First-principles data

formula	symmetry	theory	result
AuI₂Br	P-1	r²SCAN+rVV10	lattice energy (E_latt) 165.3 kJ mol⁻¹
Hg₃O₂Cl₂	P-1	r²SCAN+rVV10	lattice energy (E_latt) 244.5 kJ mol⁻¹
HgCl₂ (corrosive sublimate)	Pnma	r²SCAN+D4	lattice energy (E_latt) 82.2 kJ mol⁻¹
C₂Cl₄F₂	C2/m	r²SCAN+rVV10	lattice energy (E_latt) 59.9 kJ mol⁻¹
POCl₂F	P2₁/c	r²SCAN+D4	lattice energy (E_latt) 49.1 kJ mol⁻¹
HgCl	I4/mmm	rev-vdW-DF2	lattice energy (E_latt) 133.0 kJ mol⁻¹
AlICl₂	C2/m	r²SCAN+D4	lattice energy (E_latt) 72.6 kJ mol⁻¹
XeF4	P21/c	r²SCAN+D4	lattice energy (E_latt) 61.0 kJ mol⁻¹
AlNbCl8	Cmcm	r²SCAN+D4	lattice energy (E_latt) 88.8 kJ mol⁻¹
ReF6	C2/c	r²SCAN+rVV10	lattice energy (E_latt) 56.6 kJ mol⁻¹
Au(AsF6)F2	P-1	r²SCAN+D4	lattice energy (E_latt) 126.4 kJ mol⁻¹
SCl₂ (sulfur(II) chloride)	P2₁2₁2₁	r²SCAN+D4	lattice energy (E_latt) 46.1 kJ mol⁻¹; non-dispersion-corrected lattice energy 24.3 kJ mol⁻¹
SbCl5	P63/mmc	PBE+D3	lattice energy (E_latt) 60.8 kJ mol⁻¹
GaBr3	P21/c	r²SCAN+D4	lattice energy (E_latt) 90.7 kJ mol⁻¹
SbOF₃	I-43m	r²SCAN+D4	lattice energy (E_latt) 122.9 kJ mol⁻¹
AsO2Cl3	Cc	r²SCAN+D4	lattice energy (E_latt) 74.5 kJ mol⁻¹
TaI₃Br₂	P6₃/mmc	optB86b-vdW	lattice energy (E_latt) 105.0 kJ mol⁻¹
Hg(CN)2	I-42d	r²SCAN+D4	lattice energy (E_latt) 126.2 kJ mol⁻¹
P₂S₁₈	P-1	r²SCAN+D4	lattice energy (E_latt) 157.8 kJ mol⁻¹
Sb3O2ClF4	P-1	r²SCAN+rVV10	lattice energy (E_latt) 337.0 kJ mol⁻¹
H2SiO	P-1	r²SCAN+D4	lattice energy (E_latt) 74.2 kJ mol⁻¹
C₆H₄O₄S₂	P1	r²SCAN+D4	lattice energy (E_latt) 137.8 kJ mol⁻¹
Hg₂IBr	I4mm	r²SCAN+D4	lattice energy (E_latt) 133.9 kJ mol⁻¹
AsF₅ (arsenic(V) fluoride)	Pmmn	r²SCAN+D4	lattice energy (E_latt) 41.3 kJ mol⁻¹